Within r2SCAN, OsAs2P2 in P2_1/c (temperature: 300) is found to have a lattice thermal conductivity along the most conductive direction at room temperature (BTE, r2SCAN) of 27.44 W/(m K), an average lattice thermal conductivity κL at room temperature without isotope scattering (Boltzmann transport equation, r2SCAN) of 26.07 W/(m K), a four-phonon scattering fraction for heat-carrying modes at room temperature from the Boltzmann transport equation with r2SCAN of 2.9 %, a phonon MFP at 50% of cumulative κL at room temperature from the Boltzmann transport equation with r2SCAN of 126.3 nm, a lattice thermal conductivity along the a axis at room temperature from the Boltzmann transport equation with r2SCAN of 25.23 W/(m K) and a phonon thermal conductivity along b at room temperature from r²SCAN Boltzmann transport calculations of 25.89 W/(m K). PbZrS3 in Pnma (temperature: 300) was studied in r²SCAN+rVV10, where its lattice thermal conductivity along the most conductive direction at room temperature (BTE, r2SCAN) equals 1.40 W/(m K), its average lattice thermal conductivity κL at room temperature without isotope scattering (Boltzmann transport equation, r2SCAN) equals 1.34 W/(m K), its four-phonon scattering fraction for heat-carrying modes at room temperature from the Boltzmann transport equation with r2SCAN equals 23.1 %, its phonon MFP at 50% of cumulative κL at room temperature from the Boltzmann transport equation with r2SCAN equals 3.6 nm, its lattice thermal conductivity along the a axis at room temperature from the Boltzmann transport equation with r2SCAN equals 1.40 W/(m K) and its phonon thermal conductivity along b at room temperature from r²SCAN Boltzmann transport calculations equals 1.27 W/(m K). β-NaFeO2-type ZnGeN2 (temperature: 300) was studied in r2SCAN, where its lattice thermal conductivity along the most conductive direction at room temperature (BTE, r2SCAN) equals 67.84 W/(m K), its average lattice thermal conductivity κL at room temperature without isotope scattering (Boltzmann transport equation, r2SCAN) equals 69.48 W/(m K), its four-phonon scattering fraction for heat-carrying modes at room temperature from the Boltzmann transport equation with r2SCAN equals 3.8 %, its phonon MFP at 50% of cumulative κL at room temperature from the Boltzmann transport equation with r2SCAN equals 460.4 nm, its lattice thermal conductivity along the a axis at room temperature from the Boltzmann transport equation with r2SCAN equals 62.44 W/(m K) and its phonon thermal conductivity along b at room temperature from r²SCAN Boltzmann transport calculations equals 62.99 W/(m K). Zn3InPSe3 in R3m (temperature: 300) was studied in r²SCAN+rVV10, where its lattice thermal conductivity along the most conductive direction at room temperature (BTE, r2SCAN) equals 14.55 W/(m K), its average lattice thermal conductivity κL at room temperature without isotope scattering (Boltzmann transport equation, r2SCAN) equals 14.20 W/(m K), its four-phonon scattering fraction for heat-carrying modes at room temperature from the Boltzmann transport equation with r2SCAN equals 17.1 %, its phonon MFP at 50% of cumulative κL at room temperature from the Boltzmann transport equation with r2SCAN equals 120.8 nm, its lattice thermal conductivity along the a axis at room temperature from the Boltzmann transport equation with r2SCAN equals 14.55 W/(m K) and its phonon thermal conductivity along b at room temperature from r²SCAN Boltzmann transport calculations equals 14.55 W/(m K).